Si(100)-(2×1) surface with every surface dimer terminated by one Cl per atom, etch step Cl2(g) → Cl (near the surface, with no covalent bond to it) + Cl (on a further Si), with none of the surface's bonds parted (the first reaction of Cl2 near the Si-Ge back bond of (*Ge)SiCl3; once the site has reacted with 2 Cl2; Ge in place of three of the site's Si neighbours), 1.18 nm² cell
functional: RPBE//r2SCAN+rVV10
remark: r2SCAN+rVV10 missed its lab check on barriers; a higher saddle may lie on the way; another bond may react more easily; includes the strain of a crowded layer; the product is barely a minimum
reverse barrier: 0.04 eV

amorphous SiO2 with 1.4 free OH per nm², ligand transfer O* + SF4 → O-SF3* + F*, which hands F to a top Si atom (originally bonded to 4 O), 1.45 nm² cell
functional: r2SCAN+rVV10
remark: not checked against measurements; one patch of a glass that a learned potential made; other bonds change too; the site is in a strained three-membered ring; the surface is metastable, as it has a lower form
reverse barrier: 1.80 eV